Computed values

## CaFe$_2$P$_2$ (space group I4/mmm, No. 139), (001) face
RPBE results
remark: relaxed again to a c axis 9% shorter than its try's
E$_{ads}$(N) from RPBE: 0.36 eV

## La$_3$Tl (space group Pm$\bar{3}$m, No. 221), (111) face
RPBE results
E$_{ads}$(N) from RPBE: -2.16 eV

## Mn$_2$FeGe (space group F$\bar{4}$3m, No. 216), (110) face
RPBE results
remark: relaxed again to a volume 8% smaller than its try's
E$_{ads}$(N) from RPBE: -0.99 eV

## Dy4CrGa12 (space group Im-3m), (111) surface
RPBE results
E$_{ads}$(N) from RPBE: -0.96 eV

## UMn$_4$Al$_8$ (space group I4/mmm, No. 139), (110) face
RPBE results
E$_{ads}$(N) from RPBE: -0.34 eV

## MoNiP$_2$ (space group P6$_3$/mmc, No. 194), (0001) face
RPBE results
E$_{ads}$(N) from RPBE: 0.75 eV
E$_{ads}$(O) from RPBE: 0.22 eV
RPBE adsorption energy of N relative to that of O: 0.53 eV

## Mg$_2$Pt (space group I4/mcm, No. 140), (110) face
RPBE results
E$_{ads}$(N) from RPBE: 0.60 eV

## Ta$_6$Cr$_3$Co$_3$C$_2$ (space group Imm2, No. 44), (101) face
RPBE results
E$_{ads}$(N) from RPBE: -1.94 eV

## Ca2RuZn3 (space group R-3m), (10-11) surface
RPBE results
E$_{ads}$(N) from RPBE: 0.24 eV

## W$_2$Al (space group P$\bar{3}$m1, No. 164)
RPBE results
remark: −1.37 eV on another face
E$_{ads}$(N) from RPBE: -1.77 eV

## WC-type VN (space group P-6m2), (10-10) surface, slab: large
RPBE results
E$_{ads}$(N) from RPBE: -0.99 eV

## Fe$_3$Ga$_4$Si (space group P$\bar{1}$, No. 2), (100) face, slab: large
RPBE results
E$_{ads}$(N) from RPBE: 0.32 eV
E$_{ads}$(O) from RPBE: -0.26 eV
RPBE adsorption energy of N relative to that of O: 0.583 eV

## ScTiGe$_4$ (space group Amm2, No. 38)
RPBE results
remark: −0.47 eV and −0.28 eV on other faces
E$_{ads}$(N) from RPBE: -0.04 eV

## Mn$_3$Co$_4$Ga (space group Im$\bar{3}$m, No. 229), (110) face
RPBE results
E$_{ads}$(N) from RPBE: -1.11 eV

## Mn$_4$Co$_5$Ga (space group C2/m, No. 12), (510) face
RPBE results
E$_{ads}$(N) from RPBE: -1.21 eV

## LuCoGa (space group Pnma, No. 62), (101) face
RPBE results
E$_{ads}$(N) from RPBE: -0.92 eV

## Nd4Bi3Te (space group I4/mmm)
RPBE results
E$_{ads}$(N) from RPBE: 0.57 eV

## ZrNb5C5 (space group Cm), (131) surface
RPBE results
E$_{ads}$(N) from RPBE: -1.50 eV

## HoP (space group Fm$\bar{3}$m, No. 225), (100) face
RPBE results
E$_{ads}$(N) from RPBE: 1.25 eV

## Sr$_3$Ni$_6$As$_4$P$_2$ (space group Immm, No. 71)
RPBE results
E$_{ads}$(N) from RPBE: 0.07 eV

## Dy$_4$SnTe$_3$ (space group I4/mmm, No. 139), (100) face
RPBE results
E$_{ads}$(N) from RPBE: -0.26 eV

## LiFe$_6$Ga$_6$ (space group Immm, No. 71), (001) face, slab: large
RPBE results
E$_{ads}$(N) from RPBE: 0.10 eV

## GaHf$_3$N$_2$ (space group P6$_3$/mmc, No. 194), (10$\bar{1}$0) face
RPBE results
E$_{ads}$(N) from RPBE: -1.45 eV

## MgGeAs$_2$ (space group I$\bar{4}$2d, No. 122)
RPBE results
E$_{ads}$(N) from RPBE: 1.41 eV

## YNi$_6$Si$_4$ (space group P$\bar{6}$m2, No. 187), (20$\bar{2}$1) face
RPBE results
E$_{ads}$(N) from RPBE: -0.27 eV

## CaGa (space group Cmcm, No. 63), (010) face
RPBE results
E$_{ads}$(N) from RPBE: -0.38 eV

## W2In (space group P-3m1), (01-11) surface
RPBE results
E$_{ads}$(N) from RPBE: -0.85 eV

## Ba$_2$Ca$_2$Bi$_3$ (space group C2/m, No. 12), (10$\bar{1}$) face
RPBE results
E$_{ads}$(N) from RPBE: 1.04 eV

## Hf$_2$Bi (space group C2/m, No. 12), (001) face
RPBE results
E$_{ads}$(N) from RPBE: -2.74 eV

## La$_3$Mn$_4$Sn$_4$ (space group Immm, No. 71), (001) face, slab: large
RPBE results
E$_{ads}$(N) from RPBE: -1.88 eV
E$_{ads}$(O) from RPBE: -2.65 eV
RPBE adsorption energy of N relative to that of O: 0.767 eV

## Mn$_5$Al (space group Cmmm, No. 65), (010) face
RPBE results
remark: relaxed again to a volume 8% smaller than its try's
E$_{ads}$(N) from RPBE: -1.80 eV

## EuCu$_4$P$_3$ (space group P4/mmm, No. 123), (102) face
RPBE results
E$_{ads}$(N) from RPBE: 0.53 eV